Calculated properties

Compound; Space group; Theory; Real permittivity ε′ at 633 nm; Dielectric loss factor ε″ at 633 nm wavelength
TaIr₂Ge₂; Pnnm; DFT-r2SCAN; 19; 17
Fe₂NiAl; Immm; DFT-r2SCAN; -5.9; 14
Gd2Tl; P63/mmc; DFT-r2SCAN; 0.03; 17
La₃Ni₈Zn; R3m; DFT-r2SCAN; 2.7; 25
ZrPtAgIn; F4̄3m; DFT-r2SCAN; 3.7; 16
La3In3AlGe2; P-62m; DFT-r2SCAN; 3.4; 21
Ti₂MoPt; Fm3̄m; DFT-r2SCAN; 18; 34
MgV3Ru4; P4/mmm; DFT-r2SCAN; 16; 50
AgZnAl₂; P4mm; DFT-r2SCAN; -23; 30
La₂Pt₄Ga₃P; P4̄m2; DFT-r2SCAN; -4.0; 12
Sc₂CoZn; Cmcm; DFT-r2SCAN; 5.6; 13
NbV₅Mo₂; I4/mmm; DFT-r2SCAN; -1.1; 27
MgHf₂In; P4/mmm; DFT-r2SCAN; -0.45; 16
LuAg₄; I4/m; DFT-r2SCAN; -9.0; 24
TaNb₂W₃Mo₆; Immm; DFT-r2SCAN; -3.0; 22
TiV₄Mo₃; P4/mmm; DFT-r2SCAN; -0.19; 28
YRh4Ga3; R-3m; DFT-r2SCAN; 3.4; 22
SrCaGa₂Sn₂; P6₃/mmc; DFT-r2SCAN; 11; 20
La₂ScZrSb₄; P2/m; r2SCAN+rVV10; 7.8; 15
Ba₂Zn₄In₃Sn; P4̄m2; DFT-r2SCAN; -3.2; 19
LaSc₅Ir₄; P4/mmm; DFT-r2SCAN; -7.8; 16
TaNb₁₄Zn; P4/mmm; DFT-r2SCAN; -14; 24
CaLaGaAl; F4̄3m; DFT-r2SCAN; 1.1; 33
BaPd₆Au₆; Immm; DFT-r2SCAN; -4.9; 14